{"formula": "HfZrO4", "sg": "Pc", "case": "C on O's site next to interstitial H, polar orthorhombic phase, Hf and Zr in alternate (001) planes, charge 0, spin 1/2, on the O site with 2 Hf and 1 Zr at a mean 2.11 Å, about C1 symmetry, nucleus: Zr with 6 O at 2.05 to 2.29 Å and 1 C at 2.30 Å, 2.3 Å from the atom with the most spin", "xc": "HSE06", "remark": "this charge is never the stable one", "quadrupole coupling eQVzz/h of ⁹¹Zr [MHz]": -20.8, "field-gradient asymmetry η": 0.35, "net spin on the atom (in its Voronoi cell) [electrons]": 0.048, "net s spin on the atom (in its PAW sphere) [electrons]": 0.010, "net p spin on the atom (in its PAW sphere) [electrons]": 0.005, "net d spin on the atom (in its PAW sphere) [electrons]": 0.026}
{"formula": "monoclinic ZrO2", "sg": "P21/c", "case": "Ti on Zr's site, charge +1, spin 1/2, about C1 symmetry, nucleus: Zr with 7 O at 2.04 to 2.26 Å, 2.26 Å from the atom with the most spin", "xc": "DD-PBE0 on HSE06 geometries", "remark": "not checked against measurements; a lower, rearranged state exists", "quadrupole coupling eQVzz/h of ⁹¹Zr [MHz]": -37.7}